Simulation summary

Compound  Symmetry  Case  Theory  Result
Ti₂Ge  P6₃/mmc  -  DFT-r2SCAN  principal plasma energy ratio ħω_p,mid/ħω_p,max 0.48; fraction of incident solar radiation absorbed by a flat surface 43 %; localised surface plasmon Q factor (−ε_1/ε_2) for 1550 nm light 0.00; reflectance R at λ = 1550 nm 68 %; absolute reflectance anisotropy between polarizations at 1550 nm 13 points
MgCu₄In  F4̄3m  (211) surface plane  DFT-r2SCAN  specific surface energy 1.41 J/m^2
InAsSe  Pnma  -  r2SCAN+rVV10  net spin moment 0.00 μ_B/atom
Ag₄Au₅Ga₂  Pbam  -  DFT-r2SCAN  net spin moment 0.00 μ_B/atom
In₂SnTe  I4̄2d  -  r2SCAN+rVV10  average electron effective mass 0.02 m₀
Hg₂SiS₄  I4̄2m  -  DFT-HSE06  net spin moment 0.00 μ_B/atom
Sc₂Mn₃Al  C2  (001) surface plane  DFT-r2SCAN  vacuum work function 3.54 eV
Li₅AsSe₄Br₂  Amm2  -  DFT-HSE06  theoretical minimum direct band gap 2.24 eV
Cu₄TiSe₄  I4̄2m  -  r2SCAN+rVV10  bulk modulus B 74 GPa
K₂TlGdI₆  P2₁/c  -  DFT-HSE06  theoretical bandgap 3.44 eV
ordered CdSe₀.₈S₀.₂  Imm2  -  r2SCAN+rVV10  bulk modulus B 56 GPa
chalcopyrite CuGaTe2  I-42d  -  derived from AMSET without the carriers' screening of phonons (r2SCAN's bands fitted to HSE06's, with spin-orbit coupling), and from the phonons' Boltzmann equation (r2SCAN)  figure of merit zT at 600 K and optimal hole doping, with κ_l scaled from its 300 K value 0.268